Calculated properties

Compound, Space group, Case, Method, Remark, Result, measured
Si₇C, #215, "neutral silicon antisite on the carbon site, supercell size: 32 atoms", SCAN, -, N(E) within ~0.4 eV of EF 0.029 states/eV per atom, -
Hf₂ZrCN₂, #107, -, DFT (PBEsol), -, enthalpy of formation -1.70 eV per atom, -
GeSi₂N₄, #11, "neutral germanium vacancy defect, supercell size: 28 atoms", AM05, "doubtful: the moment doesn't fit the electron count, so bands are partly filled on this k-mesh", total spin magnetic moment of the cell 2.808 μ_B; maximum local spin moment 0.749 μ_B, -
InAl₂GaO₆, #146, -, DFT (PBE), -, enthalpy of formation -2.27 eV per atom, -
ZrOS, P3m1, "sheet, 1 layer", DFT (LDA), doubtful, electron affinity (EA) 3.37 eV, -
L12 Pt₃Mn(111), #221, 6.8 Å thin film, DFT (PBE), -, total magnetic moment per atom 1.16 μB per atom, -
Ge3Si5, Cm, -, DFT (LDA), -, theoretical widest gap in the density of states around EF 0.228 eV; theoretical highest occupied to lowest unoccupied eigenvalue gap 0.228 eV, -
RuRhAl2, P4/mmm, "neutral Rh-on-Ru antisite, 32-atom cell", DFT (PBE), doubtful, N(E) within ~0.4 eV of EF 0.335 states/eV per atom, -
WMoSe₂Te₂, #156, -, PBE+D3(BJ), -, lattice constant a 3.387 angstrom; c 13.20 angstrom, -
D022 VNi₃(100), -, 8.7 Å thin film, DFT (PBE), -, N(E) within ~0.2 eV of EF 1.114 states/eV per atom, -
manganese selenide (MnSe), #166, "substitutional phosphorus impurity at the selenium site, on 1 of 14 sublattice sites", DFT (PBEsol), -, theoretical widest gap in the density of states around EF 0.278 eV; theoretical highest occupied to lowest unoccupied eigenvalue gap 0.000 eV, "undoped MnSe (NaCl type, Fm-3m): band gap = 2.5 eV"
Mg₂Cd₂SeTe₃, #5, -, DFT (r2SCAN), -, theoretical widest gap in the density of states around EF 1.969 eV; theoretical highest occupied to lowest unoccupied eigenvalue gap 1.969 eV, -
CrMo3C2N2, P-3m1, "(11-20) surface, 7.1 Å film", MACE-MPA-0 (machine-learned potential), -, γ_surf 2.18 J m-2, -
SnGe(101̄0), #194, 7.1 Å thin film, DFT (PBE), -, mean nearest-neighbour (NN) spacing 2.877 angstrom; film thickness t from the outermost nuclear positions 5.830 angstrom; minimum atomic pair distance r_min 2.869 angstrom, -
orthorhombic copper germanium selenide(010), -, 11.9 Å thin film, PET-OMat-S (machine-learned potential), -, γ_surf 0.25 J m-2, -
TiReFeCo, #99, "substitutional hafnium impurity at the titanium site, 12.5% Hf-doped", DFT (LDA), -, N(E) within ~0.4 eV of EF 1.349 states/eV per atom; spin polarisation near the Fermi level -22.02 %; total spin magnetic moment of the cell 13.89 μ_B; maximum local spin moment 1.164 μ_B, -